{"compound": "low-density amorphous InGaZnO4 (4.75 g/cm³)", "system": "O atom (of a hydroxyl; neighbours Zn at 1.99 Å (which has 4 O), In at 2.12 Å (4 O), In at 2.54 Å (5 O); H at 0.968 Å; 0.97 Å from the defect) at an O vacancy holding two H (charge +2; as one H on metal and a hydroxyl; the missing O was bonded to 1 In and 3 Zn; nearest metals Zn at 1.9 Å, In at 1.9 Å, Zn at 2.0 Å, Zn at 3.1 Å and Zn at 3.2 Å)", "method": "HSE06 on r2SCAN geometries", "remark": "such values missed their lab check; a learned potential made the glass", "quadrupole coupling C_Q of ¹⁷O [MHz]": -6.51, "field-gradient asymmetry η": 0.65}